Computed values

crystal & case & functional & remark & electron affinity [eV] \\
\hline
GeBi2Te4 & sheet & HSE06 & - & 4.19 \\
MoSe2 & two-dimensional structure & LAK & - & 4.08 \\
MoS2 & two-dimensional structure & HSE06@PBE & - & 3.69 \\
In2SeS & sheet & PBEsol & doubtful & 4.36 \\